Calculated properties

rev-vdW-DF2 predicts that V₇Ta (I4/mmm) has a D(E) averaged from about 0.2 eV below to about 0.2 eV above EF of 1.708 states/eV per atom. DFT-LDA predicts that Al₄W (I4/m) has a D(E) averaged from about 0.2 eV below to about 0.2 eV above EF of 0.506 states/eV per atom. vdW-DF3-opt2 gives Al₅Ag₃ (Pmmm) a D(E) averaged from about 0.2 eV below to about 0.2 eV above EF of 0.354 states/eV per atom. LAK gives In₂PdLu₆ (P6̄2m) (with the lattice vectors of Y₆PdIn₂) a D(E) averaged from about 0.2 eV below to about 0.2 eV above EF of 0.992 states/eV per atom. BEEF-vdW predicts that Ga₂Co₂RhIrHf₂ (P4̄m2) has a D(E) averaged from about 0.2 eV below to about 0.2 eV above EF of 0.351 states/eV per atom, a degree of spin polarisation around EF of 71.83 % and a maximum spin magnetic moment on a single atom of 0.989 μ_B. SCAN gives AlRuZr₄C₂ (P6̄m2) a D(E) averaged from about 0.2 eV below to about 0.2 eV above EF of 0.606 states/eV per atom. HSE gives Ti₂Sc₄N (I4/mmm) a D(E) averaged from about 0.2 eV below to about 0.2 eV above EF of 0.411 states/eV per atom, a degree of spin polarisation around EF of -52.02 % and a maximum spin magnetic moment on a single atom of 1.596 μ_B. GGA-PBEsol gives Sc3N (R-3c) (-1.5% biaxial strain in the (10-10) plane) a D(E) averaged from about 0.2 eV below to about 0.2 eV above EF of 1.271 states/eV per atom, a strain energy of 4.738 meV atom⁻¹ and a half-trace of the in-plane stress tensor (compression negative) of -2.900 GPa. GGA-PBEsol predicts that PtPd₃CoNi₅ (Pmm2) has a D(E) averaged from about 0.2 eV below to about 0.2 eV above EF of 1.341 states/eV per atom, a degree of spin polarisation around EF of -64.91 % and a maximum spin magnetic moment on a single atom of 1.911 μ_B. BEEF-vdW gives WN₂ (R3̄m) a D(E) averaged from about 0.2 eV below to about 0.2 eV above EF of 0.353 states/eV per atom, a mean magnitude of the group velocity on the Fermi surface of 4.971 10⁵ m/s, a G_Hill of 62.35 GPa, a polycrystalline Young's modulus (Hill) of 175.0 GPa, an elastic stiffness c11 of 373.6 GPa and an elastic stiffness c12 of 271.4 GPa. DFT-LDA gives PbLu₃C (Pm3̄m) a D(E) averaged from about 0.2 eV below to about 0.2 eV above EF of 0.399 states/eV per atom. GGA-PBEsol predicts that NiGe₂SeTe₂ (I4/mmm) (with the lattice vectors of SnGe₂SeTe₂) has a D(E) averaged from about 0.2 eV below to about 0.2 eV above EF of 0.685 states/eV per atom. GGA-PBEsol gives Ni₂Mo₂W (I4mm) ([001] axis strained uniaxially by -0.8%) a D(E) averaged from about 0.2 eV below to about 0.2 eV above EF of 0.360 states/eV per atom, a strain energy of 1.117 meV atom⁻¹ and a longitudinal stress in uniaxial tension (+) or compression (−) of -3.274 GPa. r²SCAN+rVV10 predicts that MoTa₂S₄Se₂ (P6̄m2) ((0001)-plane biaxial strain: +3%) has a D(E) averaged from about 0.2 eV below to about 0.2 eV above EF of 0.596 states/eV per atom, a strain energy of 26.83 meV atom⁻¹ and a half-trace of the in-plane stress tensor (compression negative) of 6.792 GPa. MS2 gives Al₅Ni₃Ti (Imm2) a D(E) averaged from about 0.2 eV below to about 0.2 eV above EF of 0.557 states/eV per atom. v2-sregTM predicts that Al₂Pt₂CoCrTi₂ (Pmmm) ([100] axis strained uniaxially by +1.5%) has a D(E) averaged from about 0.2 eV below to about 0.2 eV above EF of 0.325 states/eV per atom, a degree of spin polarisation around EF of 78.12 % and a maximum spin magnetic moment on a single atom of 1.292 μ_B. AM05 gives Cu₅La (F4̄3m) a D(E) averaged from about 0.2 eV below to about 0.2 eV above EF of 0.481 states/eV per atom. r²SCAN predicts that ZrMn4In (F-43m) (spins parallel) has a D(E) averaged from about 0.2 eV below to about 0.2 eV above EF of 0.501 states/eV per atom, a degree of spin polarisation around EF of 25.01 % and a maximum spin magnetic moment on a single atom of 3.614 μ_B. GGA-PBEsol predicts that TaSi₂ (C2/m) ([001] axis strained uniaxially by -2%) has a D(E) averaged from about 0.2 eV below to about 0.2 eV above EF of 0.545 states/eV per atom, a strain energy of 5.267 meV atom⁻¹ and a longitudinal stress in uniaxial tension (+) or compression (−) of -5.103 GPa. HISS+SOC gives CuAgIr₄ (Amm2) ([010] axis strained uniaxially by -1.2%) a D(E) averaged from about 0.2 eV below to about 0.2 eV above EF of 0.549 states/eV per atom. GGA-PBEsol predicts that AlPt₂Mn₂Ti₂Ge (P4̄m2) has a D(E) averaged from about 0.2 eV below to about 0.2 eV above EF of 0.423 states/eV per atom, a degree of spin polarisation around EF of 10.27 % and a maximum spin magnetic moment on a single atom of 0.412 μ_B. optB88-vdW gives Sc4Pd3Zn (P4/mmm) (remark: doubtful) a D(E) averaged from about 0.2 eV below to about 0.2 eV above EF of 0.710 states/eV per atom. DFT-LDA gives CuO (Cmce) a D(E) averaged from about 0.2 eV below to about 0.2 eV above EF of 0.826 states/eV per atom. HSE gives CuIr₃Zr₂Si₄ (P4̄m2) a D(E) averaged from about 0.2 eV below to about 0.2 eV above EF of 0.326 states/eV per atom, a G_Hill of 50.70 GPa, a polycrystalline Young's modulus (Hill) of 140.6 GPa, an elastic stiffness c11 of 261.3 GPa, an elastic stiffness c12 of 149.7 GPa and an elastic stiffness c13 of 194.8 GPa.